According to r2SCAN, triclinic SrZnSn5 in P1, no. 1 has a total magnetic moment per atom of 0.00 μB/atom.

According to PBEsol+DMFT at 600 K with U = 6.4 eV and a fixed double counting, paramagnetic, tetragonal CaFeNiP2 in I-4m2, no. 119 (u: 6.4, double counting: fixed, bands: pbesol, kelvin: 600) has a DMFT bandgap Eg in the PM phase of 0.0 eV, a mass renormalisation factor within DMFT of 2.13, a coefficient of the T-linear electronic heat capacity per formula unit in DMFT of 26.0 mJ/(mol K²), a max. long-lived local moment mz (DMFT, PM phase) of 1.03 Bohr magnetons and a largest unscreened (instantaneous) local moment along one axis within DMFT of 1.90 Bohr magnetons.

At the r2SCAN level, monoclinic Sr2MoO5 in P21/c, no. 14 shows a computed band gap Eg of 2.25 eV.

According to r2SCAN, trigonal VW2 in P-3m1, no. 164 has an E_form of -0.10 eV/atom.